Li3Ag9Te2 (space group P-3) by DFT (r2SCAN) => density 7.09 g/cm³, formation energy ΔEcp relative to the most competing phases 44 meV/atom, cohesive energy per atom 2.86 eV atom⁻¹, N(EF) 0.19 per eV per atom
Mg2RuCl6 (space group C2/m), neutral Ru vacancy, Ru-rich by DFT (r2SCAN) => ΔEf -0.1 eV
Li4NH (space group I4_1/a, #88) by hybrid DFT (HSE06) => calculated band gap Eg 3.0 eV
Cs2GeCl4 (space group P2_12_12, #18), (120) slab by r2SCAN+rVV10 (remark: perhaps lowered by a distortion) => surface energy γ 0.2 J/m2